DFT results

reaction Pt(CH₃)₂(CO)₂(g) + SiH₃N(CH₃)₂(g) → Pt(N(CH₃)₂)(CH₃)(CO)₂(g) + SiH₃CH₃(g) (ligand exchange) by ωB97X-D3(BJ) -> Pt-N distance (new bond in the first product) 2.01 Å, Pt-N Mayer bond order (new bond in the first product) 0.75, Hirshfeld charge on the Pt in the first product 0.32 e, Si-C distance (new bond in the second product) 1.87 Å, Si-C Mayer bond order (new bond in the second product) 1.10, Hirshfeld charge on the Si in the second product 0.31 e